Computed values

At the r2SCAN + spin-orbit coupling level, electron transport in Cs₃SiF₇ [No. 127] shows a maximum power factor divided by relaxation time at 300 K of 2.8 ×10¹⁰ W/(m K² s), a maximum power factor divided by relaxation time at 600 K of 7.6 ×10¹⁰ W/(m K² s) and a maximum power factor divided by relaxation time at 900 K of 13 ×10¹⁰ W/(m K² s).